Simulation summary

r²SCAN gives wurtzite GaP [P63mc] a B/G of 1.53, a P-wave velocity VP of 6.30 km/s, a transverse acoustic velocity of 3.72 km/s, an average sound velocity of 4.12 km/s, a ΘD of 450 K and a minimum lattice thermal conductivity of 1.0 W m⁻¹ K⁻¹. When GaP (F-43m) is measured, the longitudinal speed of sound is 6.32 km/s (298 K) and the transverse speed of sound is 3.75 km/s. When GaP (cubic, F-43m) is measured, the Debye temperature is 445 K (300 K).
r²SCAN gives Mg5Hf3 [P4/mmm, #123] (remark: metallic, and in good metals electrons carry most of the heat) a B/G of 2.32, a P-wave velocity VP of 3.68 km/s, a transverse acoustic velocity of 1.93 km/s, an average sound velocity of 2.15 km/s, a ΘD of 227 K and a minimum lattice thermal conductivity of 0.53 W m⁻¹ K⁻¹.
r²SCAN predicts that BaPdZnSn2 [P4/nmm, #129] (remark: metallic, and in good metals electrons carry most of the heat) has a B/G of 2.39, a P-wave velocity VP of 3.65 km/s, a transverse acoustic velocity of 1.89 km/s, an average sound velocity of 2.12 km/s, a ΘD of 216 K and a minimum lattice thermal conductivity of 0.48 W m⁻¹ K⁻¹.
r²SCAN gives strontium gallate [I-42d, #122] a B/G of 2.56, a P-wave velocity VP of 5.53 km/s, a transverse acoustic velocity of 2.80 km/s, an average sound velocity of 3.14 km/s, a ΘD of 394 K and a minimum lattice thermal conductivity of 1.1 W m⁻¹ K⁻¹.
r²SCAN predicts that La6ScZn2 [C2/m, #12] (remark: metallic, and in good metals electrons carry most of the heat) has a B/G of 2.10, a P-wave velocity VP of 3.01 km/s, a transverse acoustic velocity of 1.62 km/s, an average sound velocity of 1.81 km/s, a ΘD of 172 K and a minimum lattice thermal conductivity of 0.36 W m⁻¹ K⁻¹.
r²SCAN predicts that AgZn3(CO3)4 [C2] has a B/G of 2.77, a P-wave velocity VP of 6.25 km/s, a transverse acoustic velocity of 3.09 km/s, an average sound velocity of 3.46 km/s, a ΘD of 476 K and a minimum lattice thermal conductivity of 1.5 W m⁻¹ K⁻¹.
r²SCAN predicts that ScPd2ZnGa2 [P-3m1] (remark: metallic, and in good metals electrons carry most of the heat) has a B/G of 6.62, a P-wave velocity VP of 4.11 km/s, a transverse acoustic velocity of 1.46 km/s, an average sound velocity of 1.65 km/s, a ΘD of 195 K and a minimum lattice thermal conductivity of 0.61 W m⁻¹ K⁻¹.
r²SCAN predicts that La4Ag3In [R-3m, #166] (remark: metallic, and in good metals electrons carry most of the heat) has a B/G of 3.54, a P-wave velocity VP of 3.18 km/s, a transverse acoustic velocity of 1.44 km/s, an average sound velocity of 1.62 km/s, a ΘD of 158 K and a minimum lattice thermal conductivity of 0.36 W m⁻¹ K⁻¹.